First-principles data

When a Br atom (bonded to Ti; one of 2 alike) of intact adsorbed TiBr4 on a-Al2O3 (7.2 OH/nm²) (θ = 0.90 nm⁻²) is calculated with HSE06 ΔSCF on r2SCAN+rVV10 geometries (remark: its lab check passed, but had no case like this; one small patch, and a learned potential made the glass; the surface is metastable, as it has a lower form; partly dissociated, with a bond stretched by over 18%; a bond of the surface opens), the Br 3d5/2 BE (vs. E_vac of the adsorbate-free surface, one-point calibration to experiment) is 73.15 eV.